| Crystal | Space group | System | Theory | Mean distance from N to 2 Ga neighbours (for the defect's N) [Å] |
|---|---|---|---|---|
| InGaZnO$_{4}$ (indium gallium zinc oxide) | P2/m | N$_\text{O}$ center, Ga and Zn ordered in rows, charge -1, Cs symmetry | RPBE at r2SCAN's lattice | 1.871 |